Simulation summary

| formula | system | method | remark | solution energy (taking up wurtzite ZnO and giving off rock-salt MgO) [eV per Zn] | change on doping in the vacuum-level step (face near the dopants minus far face) [eV] |
|---|---|---|---|---|---|
| 7-cation-layer free-standing (100) slab of NaCl-type MgO (Fm-3m) | bare 3×3 supercell of 79 Å² with 1 Zn substituting for Mg, dopants in cation layer 2 from the surface | r2SCAN on r2SCAN+rVV10 geometries | not checked against measurements | 0.136 | 0.01 |